Calculations on the reaction (CH3)2NNH2* → N(CH3)2* + NH2* on Rh(111) precovered with 9.9 F per nm² (1.01 nm² cell) with harmonic transition-state theory on RPBE//rev-vdW-DF2 (remark: the barrier may be too high, as the path starts above the reactants' lowest state; any barrier to entering the layer is left out; may be too fast, as any rise to the separated fragments isn't counted) yield a log10 of the reaction probability per collision from the gas (300 °C, if the layer doesn't block it) of -4.7.
With HSE06, we obtain for the La<sub>Hf</sub> defect in zircon-type HfSiO<sub>4</sub> (charge 0, spin 1/2, about C1 symmetry, nucleus: Si with 4 O at 1.61 to 1.66 Å, 2.85 Å from the atom with the most spin) (remark: the defect's images may have set the spin's place; the isotropic part lacks core polarization) an isotropic ²⁹Si hyperfine coupling a of 12.6 MHz and an axial ²⁹Si hyperfine coupling b (A∥ = a + 2b) of -0.55 MHz.
With HSE06//r2SCAN+rVV10, we obtain for the removal of one surface atom as GaH(g) on initially clean GaAs(110) after adsorption of 8.9 H atoms per nm² (1.35 nm² slab cell) (remark: not checked against measurements; an upper bound) a removal energy (at the easiest site found, with any ligands taken from the surface) of 4.16 eV.
With LAK with a full core hole on r2SCAN geometries, we obtain for an O atom (neighbours Zn at 1.92 Å (which has 4 O), Zn at 1.93 Å (4 O), In at 2.06 Å (5 O), Zn at 2.32 Å (4 O); 3.52 Å from the defect) at an O vacancy (charge +2; the missing O was bonded to 2 In and 1 Zn; nearest metals In at 2.4 Å, In at 2.4 Å, Zn at 2.7 Å, Zn at 3.0 Å and Zn at 3.4 Å) in amorphous ternary oxide containing indium and zinc in a mole ratio of 1 to 3 (remark: such values missed their lab check; a learned potential made the glass) a shift of the onset of the O K-edge absorption (relative to the same atom without the defect) of -0.18 eV and a shift of the centroid of the O K-edge absorption (relative to the same atom without the defect) of 0.03 eV.
With PBEsol ΔSCF on r2SCAN+rVV10 geometries, we obtain for a surface Zr atom (bonded to 7 O, and to F of the adsorbate; 1.6 Å below the adsorbate-free surface's top heavy atom) beside intact adsorbed WF6 on hydroxylated monoclinic ZrO2(-111), with 4.5 bridging OH per nm² (coverage 0.75 per nm²) (remark: its lab check passed, but had no case like this; a bond of the surface opens; less sure for a transition metal in a compound) a core-level Zr 3d5/2 binding-energy shift (relative to the substrate's own line) of 0.43 eV.
With r²SCAN, we obtain for a Zn atom (bonded to 3 O and 1 H; to 4 O without the defect; 1.83 Å from the defect) at an O vacancy holding one H (charge +1; as H on metal; the missing O was bonded to 4 Zn; nearest metals Zn at 1.9 Å, Zn at 1.9 Å, Zn at 2.4 Å, Zn at 3.1 Å and Zn at 3.2 Å) in amorphous ternary oxide containing indium and zinc in a mole ratio of 1 to 2 (remark: not checked against measurements; a learned potential made the glass; without the cell's charged background, about 0.2 eV higher per unit of positive charge; with the core hole its sign may differ) an initial-state Zn 1s binding-energy shift (relative to its element's mean in the defect-free film) of 0.67 eV and an initial-state Zn 1s binding-energy shift (relative to the same atom without the defect) of 0.71 eV.
Calculations on Al on Si's site next to B on Si's site in Si2N2O (Cmc21) (charge 0, spin 1, about C1 symmetry, nucleus: N with 1 B at 1.58 Å, 1 Si at 1.77 Å and 1 Al at 1.93 Å, with the most spin) with HSE06 yield a principal ¹⁴N hyperfine value (smallest in size) of -5.63 MHz, a principal ¹⁴N hyperfine value (middle in size) of -5.76 MHz, a principal ¹⁴N hyperfine value (largest in size) of 52.9 MHz and a core-polarization part of the isotropic ¹⁴N hyperfine coupling of -19.5 MHz.
Calculations on the reaction Al(CH3CH(CH2)CH3)3* → Al(CH3CH(CH2)CH3)2* + CH3CH(CH2)CH3* on Al/Ni-terminated NiAl(110) precovered with 1.2 iPr-dad per nm² (1.64 nm² cell, iPr-dad: 1,4-diisopropyl-1,4-diazabutadiene) with harmonic transition-state theory on optB88-vdW//rev-vdW-DF2 (remark: the same calculation in rev-vdW-DF2 missed its lab check on clean surfaces' barriers; may be too fast, as any rise to the separated fragments isn't counted) yield a log10 of the forward rate constant in s⁻¹ (200 °C) of 7.3, a log10 of the forward rate constant in s⁻¹ (300 °C) of 7.9 and a log10 of the forward rate constant in s⁻¹ (400 °C) of 8.3.
With RPBE//rev-vdW-DF2, we obtain for the surface reaction SiHCl<sub>3</sub>_ads → SiHCl<sub>2</sub>_ads + Cl_ads on Ti<sub>5</sub>Si<sub>3</sub>(0001), Si/Ti termination (remark: the saddle has no imaginary mode on a rigid slab; the program warned about an electronic state; the barrier may be too low, as DFT didn't follow the whole path; it probably has a faster way to split) an energy of the transition state relative to the gas-phase reactant of -1.23 eV.
Calculations on a C atom (bonded to 2 H and C, and to Hf of the surface) of intact adsorbed AlEt3 on fluorinated m-HfO<sub>2</sub>(-111) at a coverage of 18.3 F atoms nm⁻² (adsorbed at an areal density of 0.76/nm²) with r2SCAN on r2SCAN+rVV10 geometries (remark: the surface is metastable, as it has a lower form; partly dissociated, with a bond stretched by over 18%; a bond of the surface opens) yield a Bader charge of C (ground state) of -0.50 e, a Bader charge of C (with the core hole, counting its charge) of -1.31 e and an adsorbate's gain of Bader electrons with the core hole (which overstates the charge transfer) of 0.27.
Calculations on the Ru_Mo-H_i pair in Mo (Im-3m, no. 229) (supercell size: 108 sites) with r²SCAN (remark: not checked against measurements) yield a binding energy (of the most stable configuration found, positive if they attract) of 0.107 eV.
With B3LYP-D4/C-PCM with no outer waters, we obtain for [Cr(CH<sub>3</sub>N<sub>5</sub>)(OH)<sub>2</sub>(H<sub>2</sub>O)<sub>3</sub>]⁺ dissolved in water (octahedral, quartet, ligand bound by 1 ring N, protonated at ring N; ligand, in any protonation state: 5-aminotetrazolate) a bond length from Cr to the ligand's ring N of 2.058 Å, a shortest bond length from Cr to hydroxide of 1.881 Å, a longest bond length from Cr to hydroxide of 1.895 Å, a shortest bond length from Cr to water of 2.080 Å and a longest bond length from Cr to water of 2.110 Å.